Simulation summary

HSE12 run on Li2SnI4 (P1), P1 order with 38% unlike pairs (remark: doubtful: it includes the strain energy of another functional's geometry) finished: energy relative to the ordered C2/m structure = 3.939 meV/atom